compound	space group	theory	vibrational frequency with the highest IR intensity [cm^-1]	infrared intensity IIR of the strongest IR-active phonon [km/mol]	sum of IR intensities [km/mol]	highest polar longitudinal optical phonon frequency [cm^-1]
Ag2B2S3Se	C2	DFT (r2SCAN)	636	658	3087	682
La2TiO5	Pnma	DFT (r2SCAN)	239	2098	8741	849
CdP4Si2Zn	I-4	DFT (r2SCAN)	479	1324	2945	509
As2SSe2	C2/m	r²SCAN+rVV10 and r²SCAN	98	952	3026	345
LaY3Sc4O12	Pm	DFT (r2SCAN)	379	2525	21473	695
AuInS	P21/c	DFT (r2SCAN)	272	298	987	306
CaMg4S5	C2/m	DFT (r2SCAN)	207	1075	5460	400
Sr5O(AsO4)3	P63/m	r²SCAN and HSE06	803	2522	9594	875
Ca2CoTaO6	P21/m	r²SCAN+U and HSE06	165	1770	13232	769
SmOCl (samarium oxychloride)	P4/nmm	DFT (r2SCAN)	358	1132	1715	563
BaF7GaZn	P21/c	DFT (r2SCAN)	501	212	2279	571
NaZnHP2O7	P-1	DFT (r2SCAN)	2196	4133	12208	2341